Relaxed structures from a DFT study of the reaction O-Zr(C5H5)(NMe2)(OH)* + H2O → O-Zr(C5H5)(OH)2* + HNMe2 (co-reactant's ligand exchange; following O-H* + ZrCp(NMe2)3 → O-Zr(C5H5)(NMe2)2* + HNMe2 and then O-Zr(C5H5)(NMe2)2* + H2O → O-Zr(C5H5)(NMe2)(OH)* + HNMe2; the grafted Zr is bonded to one O of the surface) on α-cristobalite SiO2(101) with 4.9 single silanols per nm²

They can include metastable forms, forms that only their symmetry keeps from distorting, and reference structures, such as a clean host or a free molecule. Many lattices were held, and may come from another functional. Learned potentials proposed many of the starting structures, and made any amorphous part.

A slab (7 C, 27 H, 1 N, 65 O, 32 Si and 1 Zr atoms), relaxed in r2SCAN+rVV10 with the first 40 atoms held:
133
Lattice="12.8567 0 0 -2.0524 12.6918 0 0 0 25" pbc="T T F"
H 7.08 2.814 6
H 3.353 5.987 6
H -0.375 9.16 6
H 8.755 12.333 6
H 1.73 0.184 6.474
H 10.859 3.357 6.474
H 7.132 6.53 6.474
H 3.405 9.703 6.474
O 5.86 1.102 7.332
O 2.133 4.275 7.332
O 11.262 7.448 7.332
O 7.535 10.621 7.332
Si 6.589 2.542 7.355
Si 2.862 5.715 7.355
Si -0.866 8.888 7.355
Si 8.264 12.061 7.355
Si 2.254 0.294 7.843
O 9.266 0.518 7.774
Si 11.383 3.467 7.843
O 5.539 3.691 7.774
Si 7.656 6.64 7.843
O 1.812 6.864 7.774
Si 3.929 9.813 7.843
O 10.942 10.037 7.774
O 0 2.816 7.898
O 9.129 5.989 7.898
O 5.402 9.162 7.898
O 1.675 12.335 7.898
Si 5.232 0.017 8.345
O 2.383 1.84 8.29
Si 1.505 3.19 8.345
O 11.512 5.013 8.29
Si 10.634 6.363 8.345
O 7.785 8.186 8.29
Si 6.907 9.536 8.345
O 4.058 11.358 8.29
O 7.806 2.577 8.414
O 4.078 5.75 8.414
O 0.351 8.923 8.414
O 9.48 12.096 8.414
Si 9.11 1.722 8.848
Si 10.773 11.238 8.847
O 10.409 2.681 8.864
Si 5.378 4.891 8.856
O 6.68 5.848 8.867
Si 1.65 8.065 8.853
O 2.956 9.017 8.869
O -0.773 12.185 8.87
O 5.28 0.645 9.835
O 1.545 3.831 9.823
O 10.681 7.012 9.82
O 6.902 10.149 9.84
O 8.956 1.149 10.346
O 10.49 10.669 10.331
O 5.185 4.312 10.354
O 1.448 7.488 10.351
O 0.15 2.103 11.223
O 9.199 5.341 11.19
O 1.806 11.621 11.189
Si 4.636 0.349 11.286
Si 0.899 3.539 11.266
Si 10.002 6.744 11.251
Si 6.288 9.935 11.316
O 5.505 8.512 11.36
O 3.592 1.537 11.642
O -0.146 4.721 11.617
O 8.99 7.947 11.6
O 5.292 11.147 11.677
Si 11.061 10.823 11.834
Si 9.443 1.386 11.873
Si 5.673 4.493 11.89
Si 1.92 7.676 11.888
O -0.326 10.166 11.885
O 10.908 0.758 12.138
O 7.159 3.903 12.108
O 3.393 7.061 12.122
O 9.578 2.958 12.232
Si 8.7 4.306 12.341
O 5.765 6.055 12.295
O 2.018 9.227 12.318
Si 1.174 10.616 12.297
O -1.647 12.372 12.27
O 5.766 0.355 12.441
Si 12.466 1.082 12.371
O 2.066 3.565 12.387
O 11.158 6.725 12.388
Si 4.931 7.43 12.421
O 7.492 9.957 12.398
Si -0.383 5.855 12.747
O 8.368 0.663 12.816
Si 3.371 2.681 12.765
O 4.651 3.671 12.841
O 0.882 6.862 12.835
Si 8.78 9.059 12.761
O 10.082 10.023 12.85
Si 5.102 12.287 12.828
O 1.227 11.333 13.728
O -0.135 1.774 13.829
O 8.91 5.018 13.797
O 5.051 8.024 13.943
H 0.789 1.771 14.125
O 2.988 2.01 14.202
H 9.809 4.963 14.154
O -0.716 5.144 14.176
O 8.447 8.325 14.174
H -0.692 8.927 14.244
H -0.403 4.238 14.293
H 8.713 7.401 14.261
H 5.949 8.213 14.251
O 5.092 11.699 14.316
H 3.348 1.143 14.439
H 4.465 11.008 14.631
H 3.814 9.121 15.076
C -0.328 9.08 15.251
O 3.408 9.944 15.389
H 1.249 7.522 15.453
Zr 1.589 10.694 15.597
C 0.689 8.336 15.894
H -1.569 10.792 15.955
H 3.681 12.592 16.02
H 4.945 1.467 16.231
C -0.793 10.065 16.159
C 4.997 0.441 16.624
N 1.632 12.49 16.586
H 2.644 1.577 17.02
C 0.86 8.865 17.195
H 1.726 0.089 17.296
C 2.718 0.538 17.372
C -0.06 9.929 17.362
H 5.386 0.498 17.652
H 1.58 8.526 17.928
H -0.171 10.536 18.25
H 3.004 0.572 18.435

A slab (5 C, 22 H, 66 O, 32 Si and 1 Zr atoms), relaxed in r2SCAN+rVV10 with the first 40 atoms held:
126
Lattice="12.8567 0 0 -2.0524 12.6918 0 0 0 25" pbc="T T F"
H 7.08 2.814 6
H 3.353 5.987 6
H -0.375 9.16 6
H 8.755 12.333 6
H 1.73 0.184 6.474
H 10.859 3.357 6.474
H 7.132 6.53 6.474
H 3.405 9.703 6.474
O 5.86 1.102 7.332
O 2.133 4.275 7.332
O 11.262 7.448 7.332
O 7.535 10.621 7.332
Si 6.589 2.542 7.355
Si 2.862 5.715 7.355
Si -0.866 8.888 7.355
Si 8.264 12.061 7.355
Si 2.254 0.294 7.843
O 9.266 0.518 7.774
Si 11.383 3.467 7.843
O 5.539 3.691 7.774
Si 7.656 6.64 7.843
O 1.812 6.864 7.774
Si 3.929 9.813 7.843
O 10.942 10.037 7.774
O 0 2.816 7.898
O 9.129 5.989 7.898
O 5.402 9.162 7.898
O 1.675 12.335 7.898
Si 5.232 0.017 8.345
O 2.383 1.84 8.29
Si 1.505 3.19 8.345
O 11.512 5.013 8.29
Si 10.634 6.363 8.345
O 7.785 8.186 8.29
Si 6.907 9.536 8.345
O 4.058 11.358 8.29
O 7.806 2.577 8.414
O 4.078 5.75 8.414
O 0.351 8.923 8.414
O 9.48 12.096 8.414
Si 9.111 1.722 8.848
Si 10.77 11.236 8.847
O 10.409 2.681 8.862
Si 5.378 4.892 8.854
O 6.68 5.85 8.865
Si 1.649 8.064 8.851
O 2.955 9.018 8.869
O -0.774 12.182 8.87
O 5.263 0.641 9.838
O 1.549 3.825 9.827
O 10.692 7.02 9.814
O 6.898 10.155 9.84
O 8.969 1.146 10.348
O 1.451 7.463 10.339
O 10.468 10.656 10.322
O 5.196 4.318 10.355
O 0.185 2.084 11.235
O 9.225 5.329 11.169
Si 10.019 6.737 11.244
O 1.803 11.638 11.237
Si 4.633 0.366 11.302
Si 0.921 3.527 11.278
Si 6.306 9.926 11.323
O 5.515 8.511 11.353
O -0.133 4.701 11.634
O 8.994 7.927 11.596
O 3.611 1.56 11.678
O 5.312 11.13 11.725
O -0.321 10.119 11.809
Si 11.07 10.788 11.815
Si 9.479 1.387 11.867
Si 5.702 4.501 11.884
Si 1.937 7.654 11.87
O 10.938 0.749 12.131
O 7.187 3.901 12.092
O 3.413 7.039 12.093
O 9.61 2.957 12.227
Si 8.728 4.303 12.326
O 5.805 6.065 12.289
O 2.048 9.213 12.268
Si 1.16 10.569 12.274
O -1.623 12.335 12.252
O 5.796 0.375 12.427
Si 12.503 1.052 12.372
O 2.083 3.565 12.4
O 11.174 6.717 12.377
Si 4.943 7.423 12.41
O 7.514 9.942 12.398
Si -0.367 5.852 12.748
O 8.403 0.669 12.817
Si 3.4 2.709 12.808
O 4.685 3.696 12.846
O 0.903 6.852 12.828
Si 8.799 9.035 12.761
O 10.103 9.994 12.848
Si 5.127 12.311 12.825
O 1.129 11.209 13.741
O -0.09 1.716 13.839
O 8.937 5.024 13.779
O 5.039 8.027 13.931
H 0.836 1.72 14.132
H 9.834 4.965 14.139
O -0.722 5.167 14.185
H 8.704 7.361 14.235
O 8.464 8.295 14.171
O 3.041 2.088 14.258
H 5.936 8.17 14.267
H -0.341 4.299 14.36
O 5.063 11.797 14.352
H 4.531 11.018 14.617
H 3.674 1.522 14.755
H 3.75 9.106 15.037
O 3.354 9.94 15.329
H 5.566 0.418 15.407
H -1.24 10.383 15.427
Zr 1.846 11.159 15.567
O 4.648 0.317 15.702
C -0.527 10.533 16.226
H 0.358 8.504 16.49
H 1.339 0.022 16.653
C 0.316 9.544 16.787
C -0.248 11.761 16.873
C 1.117 10.162 17.779
C 0.765 11.532 17.834
H 1.875 9.673 18.378
H 1.21 12.281 18.475

A slab (5 C, 22 H, 66 O, 32 Si and 1 Zr atoms), relaxed in r2SCAN+rVV10 with the first 40 atoms held:
126
Lattice="12.8567 0 0 -2.0524 12.6918 0 0 0 25" pbc="T T F"
H 7.08 2.814 6
H 3.353 5.987 6
H -0.375 9.16 6
H 8.755 12.333 6
H 1.73 0.184 6.474
H 10.859 3.357 6.474
H 7.132 6.53 6.474
H 3.405 9.703 6.474
O 5.86 1.102 7.332
O 2.133 4.275 7.332
O 11.262 7.448 7.332
O 7.535 10.621 7.332
Si 6.589 2.542 7.355
Si 2.862 5.715 7.355
Si -0.866 8.888 7.355
Si 8.264 12.061 7.355
Si 2.254 0.294 7.843
O 9.266 0.518 7.774
Si 11.383 3.467 7.843
O 5.539 3.691 7.774
Si 7.656 6.64 7.843
O 1.812 6.864 7.774
Si 3.929 9.813 7.843
O 10.942 10.037 7.774
O 0 2.816 7.898
O 9.129 5.989 7.898
O 5.402 9.162 7.898
O 1.675 12.335 7.898
Si 5.232 0.017 8.345
O 2.383 1.84 8.29
Si 1.505 3.19 8.345
O 11.512 5.013 8.29
Si 10.634 6.363 8.345
O 7.785 8.186 8.29
Si 6.907 9.536 8.345
O 4.058 11.358 8.29
O 7.806 2.577 8.414
O 4.078 5.75 8.414
O 0.351 8.923 8.414
O 9.48 12.096 8.414
Si 5.383 4.896 8.846
Si 10.771 11.237 8.848
Si 9.104 1.719 8.851
O 10.41 2.671 8.867
O 6.683 5.853 8.865
Si 1.65 8.065 8.856
O 2.954 9.02 8.867
O -0.773 12.183 8.87
O 5.256 0.642 9.837
O 10.694 7.014 9.817
O 6.936 10.187 9.822
O 1.545 3.773 9.853
O 8.884 1.149 10.345
O 5.219 4.327 10.346
O 10.476 10.659 10.325
O 1.469 7.481 10.355
O 9.343 5.245 11.188
O 5.523 8.481 11.209
Si 4.638 0.368 11.304
O 0.161 2.077 11.328
Si 0.933 3.498 11.321
Si 10.06 6.695 11.257
Si 6.31 9.894 11.274
O 1.807 11.642 11.253
O 8.982 7.839 11.621
O 3.637 1.573 11.702
O -0.092 4.702 11.663
O 5.285 11.07 11.684
O -0.321 10.117 11.823
Si 11.062 10.77 11.826
Si 9.443 1.303 11.858
Si 5.757 4.537 11.858
Si 1.967 7.671 11.886
O 10.904 0.637 11.976
O 7.23 3.918 12.069
O 3.451 7.07 12.099
O 9.594 2.856 12.286
Si 8.781 4.248 12.343
O 5.859 6.098 12.265
O 2.054 9.229 12.302
Si 1.158 10.579 12.297
O -1.653 12.305 12.314
O 5.819 0.381 12.412
Si 12.424 1.003 12.397
O 2.103 3.538 12.445
O 11.225 6.733 12.378
Si 4.993 7.457 12.353
O 7.492 9.878 12.379
O 8.411 0.538 12.84
Si 3.468 2.749 12.806
O 4.729 3.755 12.818
Si -0.326 5.86 12.768
O 0.949 6.853 12.849
Si 8.786 8.983 12.751
O 10.088 9.942 12.827
Si 5.092 12.23 12.796
O 1.105 11.247 13.746
O 8.985 4.979 13.79
O 5.181 8.168 13.813
O 12.52 1.65 13.876
H 9.882 4.928 14.154
O -0.699 5.186 14.205
H 6.081 8.146 14.169
O 8.445 8.277 14.181
O 3.299 2.168 14.314
H 8.707 7.351 14.271
H 4.869 10.619 14.318
O 4.869 11.583 14.278
H -0.306 4.328 14.406
H 0.139 1.139 14.569
H 4.042 1.703 14.745
H 1.918 1.365 15.239
H 0.806 8.662 15.31
H 3.42 12.561 15.547
O 1.477 0.568 15.598
Zr 0.839 11.847 15.595
O 4.582 0.152 15.802
H 11.256 9.764 15.766
C 0.569 9.365 16.099
C -0.701 9.943 16.343
C 1.478 9.887 17.049
H 2.532 9.648 17.121
C -0.578 10.82 17.446
C 0.769 10.79 17.882
H -1.365 11.437 17.856
H 1.19 11.367 18.695

A slab (5 C, 22 H, 66 O, 32 Si and 1 Zr atoms), relaxed in r2SCAN+rVV10 with the first 40 atoms held:
126
Lattice="12.8567 0 0 -2.0524 12.6918 0 0 0 25" pbc="T T F"
H 7.08 2.814 6
H 3.353 5.987 6
H -0.375 9.16 6
H 8.755 12.333 6
H 1.73 0.184 6.474
H 10.859 3.357 6.474
H 7.132 6.53 6.474
H 3.405 9.703 6.474
O 5.86 1.102 7.332
O 2.133 4.275 7.332
O 11.262 7.448 7.332
O 7.535 10.621 7.332
Si 6.589 2.542 7.355
Si 2.862 5.715 7.355
Si -0.866 8.888 7.355
Si 8.264 12.061 7.355
Si 2.254 0.294 7.843
O 9.266 0.518 7.774
Si 11.383 3.467 7.843
O 5.539 3.691 7.774
Si 7.656 6.64 7.843
O 1.812 6.864 7.774
Si 3.929 9.813 7.843
O 10.942 10.037 7.774
O 0 2.816 7.898
O 9.129 5.989 7.898
O 5.402 9.162 7.898
O 1.675 12.335 7.898
Si 5.232 0.017 8.345
O 2.383 1.84 8.29
Si 1.505 3.19 8.345
O 11.512 5.013 8.29
Si 10.634 6.363 8.345
O 7.785 8.186 8.29
Si 6.907 9.536 8.345
O 4.058 11.358 8.29
O 7.806 2.577 8.414
O 4.078 5.75 8.414
O 0.351 8.923 8.414
O 9.48 12.096 8.414
Si 9.112 1.722 8.848
Si 10.771 11.236 8.846
O 10.409 2.682 8.863
Si 5.378 4.892 8.855
O 6.68 5.849 8.865
Si 1.649 8.064 8.851
O 2.954 9.018 8.868
O -0.773 12.182 8.87
O 5.265 0.643 9.837
O 1.547 3.823 9.828
O 10.692 7.019 9.814
O 6.896 10.156 9.84
O 8.97 1.146 10.347
O 1.452 7.462 10.339
O 10.468 10.656 10.321
O 5.197 4.316 10.355
O 0.181 2.085 11.239
O 9.225 5.328 11.17
Si 10.019 6.736 11.245
O 1.802 11.637 11.225
Si 4.632 0.366 11.298
Si 0.921 3.527 11.281
Si 6.304 9.927 11.324
O 5.516 8.509 11.353
O -0.132 4.702 11.639
O 8.994 7.927 11.597
O 3.608 1.558 11.676
O 5.309 11.128 11.732
O -0.322 10.119 11.809
Si 11.069 10.789 11.814
Si 9.478 1.385 11.868
Si 5.702 4.498 11.884
Si 1.939 7.655 11.87
O 10.936 0.747 12.135
O 7.187 3.899 12.091
O 3.414 7.039 12.096
O 9.611 2.956 12.227
Si 8.728 4.301 12.326
O 5.804 6.062 12.288
O 2.05 9.215 12.264
Si 1.162 10.57 12.265
O -1.623 12.335 12.253
O 5.79 0.373 12.427
Si 12.501 1.051 12.376
O 2.083 3.563 12.402
O 11.174 6.718 12.378
Si 4.945 7.421 12.409
O 7.513 9.943 12.398
Si -0.366 5.856 12.75
O 8.398 0.67 12.817
Si 3.4 2.705 12.808
O 4.686 3.691 12.846
O 0.904 6.857 12.83
Si 8.798 9.036 12.761
O 10.102 9.996 12.847
Si 5.121 12.312 12.829
O 1.136 11.214 13.73
O -0.092 1.71 13.845
O 8.936 5.022 13.78
O 5.045 8.024 13.931
H 0.835 1.713 14.136
H 9.834 4.962 14.139
O -0.717 5.179 14.192
H 8.707 7.366 14.241
O 8.463 8.298 14.172
O 3.04 2.081 14.257
H 5.943 8.171 14.262
H -0.33 4.314 14.374
O 5.055 11.805 14.357
H 4.526 11.024 14.623
H 3.666 1.513 14.76
H 3.755 9.106 15.017
O 3.361 9.939 15.318
H 5.536 0.419 15.447
H -1.317 10.691 15.392
Zr 1.838 11.14 15.559
O 4.617 0.304 15.733
H 0.095 8.527 16.119
C -0.581 10.652 16.184
C 0.165 9.511 16.565
H 1.519 0.06 16.932
C -0.168 11.735 16.994
C 1.039 9.889 17.614
C 0.834 11.265 17.879
H 1.751 9.243 18.11
H 1.361 11.86 18.612

A slab (5 C, 22 H, 66 O, 32 Si and 1 Zr atoms), relaxed in r2SCAN+rVV10 with the first 40 atoms held:
126
Lattice="12.8567 0 0 -2.0524 12.6918 0 0 0 25" pbc="T T F"
H 7.08 2.814 6
H 3.353 5.987 6
H -0.375 9.16 6
H 8.755 12.333 6
H 1.73 0.184 6.474
H 10.859 3.357 6.474
H 7.132 6.53 6.474
H 3.405 9.703 6.474
O 5.86 1.102 7.332
O 2.133 4.275 7.332
O 11.262 7.448 7.332
O 7.535 10.621 7.332
Si 6.589 2.542 7.355
Si 2.862 5.715 7.355
Si -0.866 8.888 7.355
Si 8.264 12.061 7.355
Si 2.254 0.294 7.843
O 9.266 0.518 7.774
Si 11.383 3.467 7.843
O 5.539 3.691 7.774
Si 7.656 6.64 7.843
O 1.812 6.864 7.774
Si 3.929 9.813 7.843
O 10.942 10.037 7.774
O 0 2.816 7.898
O 9.129 5.989 7.898
O 5.402 9.162 7.898
O 1.675 12.335 7.898
Si 5.232 0.017 8.345
O 2.383 1.84 8.29
Si 1.505 3.19 8.345
O 11.512 5.013 8.29
Si 10.634 6.363 8.345
O 7.785 8.186 8.29
Si 6.907 9.536 8.345
O 4.058 11.358 8.29
O 7.806 2.577 8.414
O 4.078 5.75 8.414
O 0.351 8.923 8.414
O 9.48 12.096 8.414
Si 9.112 1.722 8.848
Si 10.771 11.236 8.846
O 10.409 2.681 8.863
Si 5.379 4.892 8.854
O 6.68 5.85 8.866
Si 1.65 8.064 8.851
O 2.955 9.019 8.869
O -0.773 12.182 8.871
O 5.264 0.642 9.837
O 1.547 3.824 9.828
O 10.692 7.019 9.815
O 6.897 10.157 9.84
O 8.971 1.144 10.347
O 1.454 7.465 10.339
O 10.47 10.654 10.322
O 5.195 4.317 10.354
O 0.179 2.091 11.242
O 9.222 5.333 11.173
Si 10.019 6.739 11.245
O 1.799 11.642 11.234
Si 4.632 0.369 11.3
Si 0.92 3.532 11.28
Si 6.305 9.93 11.323
O 5.516 8.513 11.355
O -0.129 4.71 11.638
O 8.995 7.931 11.597
O 3.61 1.563 11.676
O 5.31 11.133 11.726
O -0.322 10.12 11.815
Si 11.07 10.791 11.814
Si 9.479 1.387 11.867
Si 5.702 4.5 11.882
Si 1.94 7.66 11.87
O 10.936 0.748 12.138
O 7.186 3.899 12.09
O 3.414 7.043 12.098
O 9.611 2.958 12.222
O -1.622 12.338 12.246
Si 8.726 4.302 12.326
O 5.805 6.064 12.286
O 2.052 9.22 12.264
Si 1.161 10.574 12.273
O 5.792 0.376 12.427
Si 12.501 1.053 12.376
O 2.083 3.568 12.401
O 11.173 6.72 12.379
Si 4.946 7.423 12.41
O 7.514 9.948 12.396
O 8.398 0.674 12.816
Si 3.4 2.71 12.807
O 4.685 3.696 12.846
Si -0.365 5.861 12.751
O 0.904 6.863 12.829
Si 8.797 9.041 12.76
O 10.102 9.999 12.848
Si 5.124 12.315 12.826
O 1.137 11.216 13.739
O -0.089 1.706 13.846
O 8.933 5.017 13.782
O 5.048 8.022 13.933
H 0.839 1.715 14.133
H 9.828 4.952 14.145
O -0.716 5.183 14.192
H 8.713 7.374 14.245
O 8.46 8.304 14.172
O 3.041 2.088 14.257
H 5.946 8.165 14.265
H -0.307 4.332 14.387
O 5.063 11.802 14.353
H 4.533 11.021 14.616
H 3.671 1.521 14.755
H 3.766 9.104 15.026
O 3.365 9.937 15.317
H 5.56 0.427 15.447
H -1.171 10.162 15.392
Zr 1.854 11.149 15.564
O 4.639 0.311 15.726
C -0.484 10.381 16.198
H 0.527 8.424 16.54
H -0.823 12.557 16.552
C 0.41 9.467 16.804
C -0.299 11.645 16.81
C 1.149 10.167 17.792
C 0.706 11.512 17.799
H 1.925 9.748 18.418
H 1.089 12.308 18.423

A slab (5 C, 22 H, 66 O, 32 Si and 1 Zr atoms), relaxed in r2SCAN+rVV10 with the first 40 atoms held:
126
Lattice="12.8567 0 0 -2.0524 12.6918 0 0 0 25" pbc="T T F"
H 7.08 2.814 6
H 3.353 5.987 6
H -0.375 9.16 6
H 8.755 12.333 6
H 1.73 0.184 6.474
H 10.859 3.357 6.474
H 7.132 6.53 6.474
H 3.405 9.703 6.474
O 5.86 1.102 7.332
O 2.133 4.275 7.332
O 11.262 7.448 7.332
O 7.535 10.621 7.332
Si 6.589 2.542 7.355
Si 2.862 5.715 7.355
Si -0.866 8.888 7.355
Si 8.264 12.061 7.355
Si 2.254 0.294 7.843
O 9.266 0.518 7.774
Si 11.383 3.467 7.843
O 5.539 3.691 7.774
Si 7.656 6.64 7.843
O 1.812 6.864 7.774
Si 3.929 9.813 7.843
O 10.942 10.037 7.774
O 0 2.816 7.898
O 9.129 5.989 7.898
O 5.402 9.162 7.898
O 1.675 12.335 7.898
Si 5.232 0.017 8.345
O 2.383 1.84 8.29
Si 1.505 3.19 8.345
O 11.512 5.013 8.29
Si 10.634 6.363 8.345
O 7.785 8.186 8.29
Si 6.907 9.536 8.345
O 4.058 11.358 8.29
O 7.806 2.577 8.414
O 4.078 5.75 8.414
O 0.351 8.923 8.414
O 9.48 12.096 8.414
Si 9.112 1.722 8.848
Si 10.771 11.237 8.845
O 10.409 2.683 8.864
Si 5.379 4.892 8.854
O 6.68 5.849 8.866
Si 1.649 8.064 8.851
O 2.954 9.018 8.869
O -0.773 12.182 8.87
O 5.267 0.643 9.837
O 1.546 3.823 9.828
O 10.689 7.021 9.814
O 6.899 10.155 9.841
O 8.97 1.146 10.347
O 1.452 7.463 10.339
O 10.468 10.656 10.321
O 5.196 4.317 10.355
O 0.176 2.089 11.24
O 9.227 5.328 11.171
Si 10.018 6.737 11.245
O 1.801 11.636 11.221
Si 4.632 0.364 11.297
Si 0.919 3.528 11.281
Si 6.306 9.926 11.323
O 5.517 8.509 11.355
O -0.132 4.704 11.642
O 8.992 7.926 11.602
O 3.609 1.557 11.676
O 5.31 11.129 11.725
O -0.323 10.12 11.809
Si 11.068 10.791 11.813
Si 9.476 1.384 11.868
Si 5.702 4.498 11.884
Si 1.939 7.657 11.87
O 10.934 0.745 12.137
O 7.187 3.899 12.09
O 3.414 7.041 12.097
O 9.61 2.954 12.226
Si 8.728 4.3 12.326
O 5.803 6.061 12.29
O 2.049 9.216 12.265
Si 1.161 10.572 12.264
O -1.625 12.337 12.251
O 5.788 0.367 12.429
Si 12.498 1.053 12.376
O 2.082 3.561 12.402
O 11.174 6.722 12.378
Si 4.945 7.422 12.41
O 7.512 9.943 12.401
O 8.396 0.67 12.816
Si 3.4 2.704 12.807
O 4.687 3.689 12.845
Si -0.366 5.859 12.75
O 0.904 6.858 12.83
Si 8.798 9.039 12.764
O 10.102 9.999 12.847
Si 5.122 12.309 12.826
O 1.136 11.221 13.727
O -0.094 1.711 13.845
O 8.937 5.018 13.781
O 5.045 8.023 13.933
H 0.831 1.715 14.138
H 9.838 4.966 14.134
O -0.721 5.184 14.193
O 8.468 8.306 14.179
O 3.042 2.081 14.257
H 8.716 7.375 14.251
H 5.942 8.168 14.264
H -0.334 4.32 14.374
O 5.064 11.793 14.352
H 4.523 11.018 14.613
H 3.672 1.514 14.755
H 3.753 9.102 15.028
O 3.35 9.936 15.315
H -1.315 10.675 15.387
H 5.553 0.422 15.476
Zr 1.834 11.144 15.557
O 4.627 0.3 15.733
H 0.112 8.526 16.128
C -0.582 10.645 16.182
C 0.171 9.512 16.573
H 1.503 0.059 16.917
C -0.177 11.737 16.986
C 1.041 9.903 17.621
C 0.825 11.279 17.877
H 1.755 9.265 18.123
H 1.347 11.882 18.608
